Calculated properties

r2SCAN gives the La-Mg-Pt-Zn compound La2MgPt3Zn4 in P-4m2, no. 115 an average Bader charge of La of 1.59 e, an average Bader charge of Mg of 1.52 e, an average Bader charge of Pt of -1.52 e and an average Bader charge of Zn of -0.04 e.
r2SCAN gives gallium metaphosphate in P21/c, no. 14 a 4s orbital population per Ga atom (occupied states) of 0.5, a centroid of the occupied Ga 4s PDOS (E_VBM = 0) of -7.32 eV, a 4p orbital population per Ga atom (occupied states) of 0.8, a centroid of the occupied Ga 4p PDOS (E_VBM = 0) of -5.07 eV, a 3p orbital population per P atom (occupied states) of 1.1 and a centroid of the occupied P 3p PDOS (E_VBM = 0) of -5.55 eV.
r2SCAN predicts that the Ag-Zr-Al compound Ag2ZrAl in P4mm, no. 99 (remark: metallic, and in good metals electrons carry most of the heat) has a bulk-to-shear modulus ratio of 3.22, a longitudinal sound velocity vL of 4.46 km/s, a S-wave velocity VS of 2.09 km/s, an average sound speed v_avg of 2.35 km/s, a Debye characteristic temperature of 267 K and a κph,min of 0.70 W m-1 K-1.
r2SCAN+rVV10 gives C28H14Cl2N4 in P-1 a 3p orbital population per Cl atom (occupied states) of 5.0 and a centroid of the occupied Cl 3p PDOS (E_VBM = 0) of -4.20 eV.
r2SCAN gives aluminum antimonate in Pnc2, no. 30 a C44 of 162 GPa, a C55 of 117 GPa and a C66 of 136 GPa.
r2SCAN predicts that the Mg-Pd-Ag compound MgPd6Ag2 in P42/mnm, no. 136 has a ρλ along the worst axis of 13.0 ×10⁻¹⁶ Ω m².
r2SCAN+rVV10 gives the barium hafnium sulfide Ba6Hf5S16 in I4/mmm, no. 139 an effective hole mass parallel to the ab plane of 1.0 m_e and a mh* along c of 16 m_e.
r2SCAN gives the Hf-Zr-Ti compound Hf2Zr4Ti in C2/m, no. 12 a free-carrier plasma frequency of 3.80 eV, a root-mean-square Fermi velocity of 3.03 ×10⁵ m/s, a ρλ of 10.9 ×10⁻¹⁶ Ω m², a plasma frequency along the direction where it is lowest of 3.36 eV, an ωp,max of 4.35 eV and a ρλ product along the best axis of 8.36 ×10⁻¹⁶ Ω m².
r2SCAN+U predicts that Ni2Co3Te3O16 in Cm has an electron effective mass along [100] of 0.78 m_e, an electron effective mass along the b axis of 1.6 m_e and an effective electron mass in the c direction of 26 m_e.
r2SCAN+rVV10 predicts that C4H6CuO5 in Pmn21, no. 31 has an energy above the convex hull of 114 meV/atom, an E_coh per atom of 4.70 eV per atom and a mass density of 2.35 g/cm³.
r2SCAN predicts that the barium nickel silver phosphide BaNiAgP in P4/nmm, no. 129 has a 5p orbital population per Ba atom (occupied states) of 6.0, an occupied Ba 5p band center relative to the Fermi level of -13.97 eV, a 3d orbital population per Ni atom (occupied states) of 8.9, an occupied Ni 3d band center relative to the Fermi level of -2.40 eV, a 4d orbital population per Ag atom (occupied states) of 9.9 and an occupied Ag 4d band center relative to the Fermi level of -4.71 eV.
r2SCAN predicts that the Ba-Pd-Sn compound BaPd3Sn in Imma, no. 74 has a ρλ along the worst axis of 24.0 ×10⁻¹⁶ Ω m².
r2SCAN gives MgLaB3O7 in Cmme, no. 67 a mean Bader atomic volume of lanthanum of 17.8 Å3, a mean Bader atomic volume of magnesium of 4.5 Å3, a mean Bader atomic volume of boron of 1.2 Å3 and a mean Bader atomic volume of oxygen of 12.0 Å3.
r2SCAN gives the Ta-Pd compound TaPd5 in Cmmm, no. 65 a bulk modulus of 201 GPa.
r2SCAN predicts that the yttrium copper selenide YCuSe2 in P-421m, no. 113 has a shortest Cu–Se bond length of 2.57 Å and a shortest Y–Se bond length of 2.77 Å.
r2SCAN+rVV10 gives Ca6PtAs2 in P-62m a volume magnetization μ0M of 0.034 T and a P(EF) of -62 %.